Q³ α-cristobalite SiO2(101) surface (4.9 SiOH nm⁻²), band of the Si-O stretch of OH bonded to Si (the lower in wavenumber of 2 such; one mode per cell) at the reacting site after the step O-Ru(EtCp)* + N2H4 → O-Ru(NHNH2)* + EtCpH (earlier: Ru(EtCp)(dmpd) binds at O-H and loses dmpd as Hdmpd; dmpd = 2,4-dimethylpentadienyl), 1.6 nm² surface cell by DFT-PBEsol (remark: the product may have lower forms) -> mean bond distance of the stretching bonds 1.638 Å